Computed values

Task: estimate the RPBE ΔSCF on r2SCAN+rVV10 geometries result for a surface Co atom (bonded to 9 Co, and to N of the adsorbate; 0.2 Å above the adsorbate-free surface's top heavy atom; one of 2 alike) beside intact adsorbed N2O on bare Co(0001) (coverage 1.19 per nm²) (remark: its calibration, in a metal, may not carry over; at best metastable, as a reacted form is lower; about the mean of a spin-split line).
Answer: Co 2p3/2 BE (vs. EF, one-point calibration to experiment) 778.18 eV